Formula; Symmetry; System; Method; Remark; Result
bare Al(111); -; ordered monolayer of the phosphonic acid C6H7O3P (R-PO(OH)2 → RPO3H* + ½ H2, R = phenyl), 3.63 molecules per nm², 1 per cell; rev-vdW-DF2; "this kind of calculation missed its lab check; such changes were mostly too negative; a thicker slab binds a little more weakly"; work function change upon coating -1.77 eV
pristine (101̄0) facet of β-phase Si₃N₄; -; C atom (bonded to 2 H, C and O) of intact adsorbed EtOH, θ = 0.76 nm⁻²; r2SCAN on r2SCAN+rVV10 geometries; "a bond of the surface opens; less sure, as electrons probably drifted into a level that the hole pulls down"; "Bader charge on C in the core-hole state, including the charge of the hole -0.62 e; screening electrons gained by the adsorbate with the core hole (Bader count, which overstates charge transfer) 0.19"
Al(C₂H₅)₃* → Al(C₂H₅)₂* + C₂H₅* on hfac-precovered (2.2 nm⁻²) Al-terminated θ-CuAl₂(001); -; 1.83 nm² cell, hfac: hexafluoroacetylacetonate; harmonic transition-state theory on r2SCAN+rVV10//rev-vdW-DF2; "the same calculation in rev-vdW-DF2 missed its lab check on clean surfaces' barriers; the layer rearranges into a lower form than its reference; the barrier may be too high, as the path starts above the reactants' lowest state; the surface itself rearranges; counts from the reactant's rearranged layer; the top may be too high, as its layer is in a higher form than the reactant's; the search may have missed a lower arrangement of the layer; only an estimate, as no saddle converged; may be too fast, as any rise to the separated fragments isn't counted"; "decadic logarithm of the forward rate coefficient in s⁻¹ at 200 °C 7.0; decadic logarithm of the forward rate coefficient in s⁻¹ at 300 °C 7.7; decadic logarithm of the forward rate coefficient in s⁻¹ at 400 °C 8.2"
surface step SiI₂OC(CH₃)(CHC(CH₃)(O))* → acac* + SiI₂* on the Co/Si-terminated CoSi₂(110) surface; -; acac: acetylacetonate; RPBE//rev-vdW-DF2; -; activation energy (E_a) relative to the adsorbed reactant state 0.40 eV
reactant complex of the gas-phase reaction MoO2(acac)2 + C6H5OH → MoO(OC6H5)(acac)2(OH); -; "singlet; second reactant: a molecular model of a phenolic hydroxyl; surface modeled: an oxidised carbon mask, or a resist; acac: acetylacetonate"; PBE0-D3(BJ)//ωB97X-D3(BJ); not checked against measurements; ΔH(298 K) relative to separated reactants -52.8 kJ/mol
ZrC; Fm-3m; B trapped at a vacancy of C; r2SCAN+rVV10 on rescaled r2SCAN geometries; not checked against measurements; "log₁₀(N_vac/N_host) for a trapped B fraction of 0.5 at T = 100 °C -33.3; log₁₀(N_vac/N_host) for a trapped B fraction of 0.5 at T = 400 °C -18.3; log₁₀(N_vac/N_host) for a trapped B fraction of 0.5 at T = 800 °C -11.3"
*MoOI₄ → *MoI₄ + *O on Mo₅Si₃(110) (Si-terminated); -; -; RPBE//rev-vdW-DF2; the barrier may be far too high, as the path may not begin at the reactant's lowest pose; "activation energy (E_a) relative to the adsorbed reactant state 0.84 eV; saddle-point energy with respect to the gaseous reactant -1.52 eV"
wurtzite ZnO with Ge on 2.08% of the cation sites and compensating vacancies on 2.08% of the cation sites; -; stress-free, one quasi-random Zn46GeO48 cell, single domain; r2SCAN+rVV10; not checked against measurements; "stress-form piezoelectric constant (e33) 1.31 C m⁻²; stress-form piezoelectric constant (e31) -0.67 C m⁻²; stress-form piezoelectric constant (e15) -0.52 C m⁻²; effective piezoelectric stress coefficient e31,f of a clamped film -1.36 C m⁻²"
amorphous In-Ga-Zn oxide (In:Ga:Zn = 3:2:1); -; O atom (bonded to 2 In and 1 Ga at 1.82 to 2.05 Å), defect-free, quenched sample 8; HSE06 on r2SCAN geometries; "such values missed their lab check; a learned potential made the glass"; C_Q(¹⁷O) 4.78 MHz
Si dangling bond (backed by two Si and one O) with added O near the interface of HfSiO4 on Si(001); -; interface 2 (lower Si(001) face in contact with HfSiO₄), 0.6 Å into the Si; HISS; "one site in one model; the site was built around H, so may be tight; a lower structure may be missing; the passivant also bonds to other atoms; includes a wider rearrangement of the stack; not checked against measurements"; "E_bind (isolated O atom reference, E_F = E_VBM(Si), > 0 if bound) 6.57 eV; binding energy relative to an isolated O atom with the Fermi level at Si midgap (positive = bound) 7.76 eV; O binding energy with respect to the isolated atom, Fermi energy at the conduction-band edge of Si (positive if binding is favourable) 8.46 eV"
Ru(dmpd)2 adsorbed on Ru(0001); -; dmpd: 2,4-dimethylpentadienyl; rev-vdW-DF2; this method missed its lab check; ΔE_ads (negative for stable adsorption) -1.45 eV
beta-Ga₂O₃; C2/m; (Hᵢ + Li(Ga)) complex, Ga site type: 4 × O at mean 1.84 Å, spin polarization 1 μB at q = 0 and 0 μB at q = -1; HSE06; "the host also self-traps holes; such energies were too low in their lab check"; "vertical emission energy for radiative hole capture at charge state -1 0.30 eV; vertical hole photoionization energy of the defect in charge state 0 2.71 eV"
Ga-doped antipolar orthorhombic Pbca Hf₀.₅Zr₀.₅O₂ with 12.5% Ga on the cation sites and 3.12% charge-compensating O vacancies on the O sites; -; coherent with the (111) plane of the polar phase at -2% biaxial strain, in its own most stable orientation, one SQS supercell (Hf₁₄Zr₁₄Ga₄O₆₂); PBEsol; not checked against measurements; "smallest of the three pseudocubic lattice parameters 4.970 angstrom; second-longest pseudocubic lattice parameter 5.015 angstrom; longest cell edge in the pseudocubic setting 5.183 angstrom"
gas-phase ion-pair formation e⁻ + P(SMe)3 → P(SMe)2⁺ + SMe⁻ + e⁻; -; -; CCSD(T)//ωB97X-D3(BJ); not checked against measurements; thermodynamic energy threshold E_thr at 0 K 7.55 eV
diamond-cubic Ge; Fd-3m; S on Ge's site next to interstitial F, in its lowest form at each charge; HSE06; -; "lowest principal value of the defect elastic dipole, q = +1, Fermi energy at the valence-band maximum (expansion positive) 4.1 eV; middle eigenvalue of the elastic dipole tensor, charge state +1, E_F at the valence band maximum (positive for lattice expansion) 4.1 eV; maximum principal elastic dipole, charge +1, E_F − E_VBM = 0 (positive for expansion) 8.3 eV"
polar orthorhombic (Pca21) ZrO2 with Sc on 3.12% of the cation sites and H on 1.56% of the anion sites; -; stress-free, one quasi-random Zr31ScO63H cell; HSE06; not checked against measurements; mean high-frequency relative permittivity 4.68
the reaction Hf(MeCp)(NH3)* → Hf(NH3)* + (MeCp)* on Hf/N-terminated HfN(100); -; -; harmonic transition-state theory on rev-vdW-DF2; "this method missed its lab check on barriers; the saddle has no imaginary mode on a rigid slab; DFT didn't follow the whole path"; "decadic logarithm of the forward rate coefficient in s⁻¹ at 200 °C -0.7; decadic logarithm of the forward rate coefficient in s⁻¹ at 300 °C 1.7; decadic logarithm of the forward rate coefficient in s⁻¹ at 400 °C 3.4; log10 of the site-normalized backward rate constant in s⁻¹ at unit coverages, 300 °C 8.3"
sapphire (Al₂O₃); -; Niᵢ, charge +3, spin 1/2, about Ci symmetry, nucleus: Al with 6 O at 1.80 to 1.98 Å and 1 Ni at 2.28 Å, 2.28 Å from the atom with the most spin, mean of 2 alike; DD-PBE0 on HSE06 geometries; the isotropic part lacks core polarization; "isotropic hyperfine parameter a for ²⁷Al -3.92 MHz; ²⁷Al anisotropic hyperfine constant b (A∥ = a + 2b) 1.20 MHz"
rhombohedral BaTiO₃; -; vanadium-for-Ti substitution; HSE06; "less sure for a partly filled d or f shell; a charge may not be stable; the carriers may be the host's own; the host's gap is unsure; this method missed its lab check"; "ε(2−/3−) − E_v 3.46 eV; E_c − ε(2−/3−) 0.69 eV"
reconstructed bare monoclinic HfO₂(001); -; recoil ejection of Hf from the surface, kick along the outward normal to the Hf atom, which has 5 Hf-O bonds to the surface and lies 0.92 Å below the highest atom, 1.06 nm² cell at 0 K, one trajectory after a recoil of 15.09 eV, the departing fragment being the kicked atoms with any ligands that hung on them, less any that have broken away; r2SCAN molecular dynamics; may be off, as the trajectory didn't conserve energy well; "force pulling the departing fragment back at t = 136.87 fs 0.98 eV/Å; force pulling the departing fragment back at t = 174.1 fs -0.39 eV/Å; force pulling the departing fragment back at t = 217.67 fs -0.98 eV/Å"
NbN; P6̄m2; Oᵢ, most favorable position, O surrounded by 3 Nb and 6 N atoms, with respect to O in gaseous O₂; RPBE on rescaled r2SCAN geometries; not checked against measurements; "solution energy E_sol excluding zero-point energy 0.67 eV; dissolution energy with r2SCAN zero-point correction 0.75 eV"
amorphous oxide with a metal composition of In:Ga:Zn = 2:1:1; -; H on metal at interstitial H (charge -1); HSE06 on r2SCAN geometries; "such values missed their lab check, which had only other elements; a learned potential made the glass; some sites aren't minima in HSE06; some sites include a lasting rearrangement of the glass; most sites probably have a lower form"; size of the quadrupole coupling C_Q of ²H, mean over the 6 sites where it's bonded to 1 In and 1 Ga 0.055 MHz
inward migration of atomic hydrogen at the (0001) surface of titanium; -; H areal density 1.9 × 10¹⁴ cm⁻², depth 0–2.15 Å → 2.15–4.3 Å, lowest-energy subsurface site in each range, w/o tunneling; r2SCAN+rVV10 + harmonic transition-state theory on rescaled rev-vdW-DF2 geometries and vibrations; "the same calculation in rev-vdW-DF2 missed its lab check; magnetic, but relaxed without spin"; "log10 k (k in s⁻¹) at 200 °C 7.4; log10 k (k in s⁻¹) at 300 °C 8.4; log10 k (k in s⁻¹) at 400 °C 9.1"
BN; F4̄3m; B primary knock-on atom (PKA), individual trajectory, 184-atom cell, T = 0 K, struck atom bound to 4 N atoms and given 61.6 eV of kinetic energy, directed about 3° from [1̄1̄1̄] and 68° from the direction of a bonding partner, N atom 4.7 Å forward along the recoil axis at a lateral offset of 0.2 Å; r2SCAN molecular dynamics; -; distance between the recoiling atom and its original site 258.78 fs into the recoil 0.15 angstrom